First-principles data

| crystal | space group | method | alloy formation enthalpy from the I-42d parent compounds CdSnBi2 and CdSnSb2 [meV/atom] |
|---|---|---|---|
| Cd2Sn2BiSb3 | C2, #5 | r²SCAN | -0.032 |